Computed values

At the r2SCAN level, Al₂C₂TiV₃ (#156) shows a density of states within about 0.4 eV of the Fermi level of 0.489 states/eV per atom.
At the LDA level, Sn₄Sr (#63) shows a density of states within about 0.4 eV of the Fermi level of 0.484 states/eV per atom.
At the AM05 level, A15 GaMo₃ shows a density of states within about 0.4 eV of the Fermi level of 0.452 states/eV per atom.
At the PBE level, Ta_{Zr} in CoNiSi₂Zr (#119) (1/5 substitution) shows a density of states within about 0.4 eV of the Fermi level of 0.653 states/eV per atom, a spin polarisation near the Fermi level of 2.53 % and a largest spin moment on one atom of 0.303 μB.
At the PW91 level, neutral Vac_{Al} in Heusler AlNi₂Ti (32 atoms/cell) shows a density of states within about 0.4 eV of the Fermi level of 0.784 states/eV per atom.
At the optB88-vdW level, neutral Vac_{Ta} (site 1 of 3) in MoSe₈Ta₃ (#1) (24 atoms/cell) shows a density of states within about 0.4 eV of the Fermi level of 0.493 states/eV per atom.
At the PBE+D3(BJ) level, As_{Ge} (next to 1 Ge and 3 Sn) in Ge₃Sn (#160) (1/21 substitution) (remark: doubtful) shows a density of states within about 0.4 eV of the Fermi level of 0.138 states/eV per atom.
According to PBE, Si₄TaTi₂V (#25) has a density of states within about 0.4 eV of the Fermi level of 0.576 states/eV per atom.
At the r2SCAN level, C₃N₃Nb₃Ta₂W (#157) shows a density of states within about 0.4 eV of the Fermi level of 0.351 states/eV per atom.
At the r2SCAN level, Sb substituting for Si (next to 1 Co and 3 Ni) in CoNi3Si8 (Pmmm) (1 in 16) shows a density of states within about 0.4 eV of the Fermi level of 0.233 states/eV per atom.
According to vdW-DF2, Zn_{Al} in AlC₂Ta₃ (#194) (doped with 12.5% zinc) has a density of states within about 0.4 eV of the Fermi level of 0.227 states/eV per atom.
According to PBEsol, Sr_{Ba} in Ba₃N (#193) (1/18 substitution) has a density of states within about 0.4 eV of the Fermi level of 0.862 states/eV per atom.